DFT (r2SCAN) run on YRh₆Ga₅ [Cmmm] finished: formation energy = -0.8 eV/atom
DFT (r2SCAN) run on CsLiNpO₃ [Cmcm] finished: formation energy = -2.7 eV/atom
DFT (r2SCAN) run on Y₄NiRh₃ [Pmmm] finished: formation energy = -0.7 eV/atom
DFT (r2SCAN) run on Mg2Ag5In2 [Amm2] finished: formation energy = -0.1 eV/atom
DFT (r2SCAN) run on Fe₄Co₈Al₃Si [R3̄m] finished: formation energy = -0.4 eV/atom
DFT (r2SCAN) run on La₃ReO₆Cl₃ [P6₃/m] finished: formation energy = -3.0 eV/atom
DFT (r2SCAN) run on SrRhGa₅ [P4/mmm] finished: formation energy = -0.4 eV/atom
DFT (r2SCAN) run on Ca₃Au₄Ga₄ [Immm] finished: formation energy = -0.7 eV/atom
r²SCAN+rVV10 run on vacancy-ordered double perovskite thallium hexachlorozirconate finished: formation energy = -1.8 eV/atom
r²SCAN+rVV10 run on Sn3Se2S2 [C2/m] finished: formation energy = -0.4 eV/atom
r²SCAN+U run on BaFe₂F₈ [C2] finished: formation energy = -3.1 eV/atom
DFT (r2SCAN) run on Na₂(O₂)Cl [C2/m] finished: formation energy = -1.3 eV/atom
DFT (r2SCAN) run on CrPt₆Au [P4/mmm] finished: formation energy = -0.2 eV/atom
DFT (r2SCAN) run on Pd₃Cu₂B [Cmmm] finished: formation energy = -0.1 eV/atom
r²SCAN+rVV10 run on TbSeI [Pmmn] finished: formation energy = -1.9 eV/atom
DFT (r2SCAN) run on antiferroelectric NaCN [Pmmn] finished: formation energy = -0.3 eV/atom [experiment: NaCN (Fm-3m): formation enthalpy = -87.5 kJ/mol, or -0.302 eV/atom (298 K)]